Task: estimate the ωB97M-V/SMD//B3LYP-D4 result for water attack on the SiN_x model cluster Si(NH$_2$)$_2$F-NHSiH$_3$ in the aqueous phase with rupture of the Si–N bond (model with 3 extra explicit waters, reacting associatively in pure water) (remark: this method missed its lab check; the vibrations don't confirm a saddle).
Answer: ΔE$_{elec}$ of TS5 (Si-N bond rupture) relative to infinitely separated reactants -35.1 kJ/mol

Task: estimate the ωB97M-V/SMD//B3LYP-D4 result for the aqueous oxidation of the Ge-Ge bond of GeF3-GeH3 (a cluster model of germanium) by HO2⁻ (3 further explicit waters, etchant at 1 mol/L, multistep oxidation) (remark: this method missed its lab check; the vibrations don't confirm a saddle).
Answer: electronic energy of the fifth transition state relative to the separated reactants (Ge-O forms and Ge-O breaks) -36.2 kJ/mol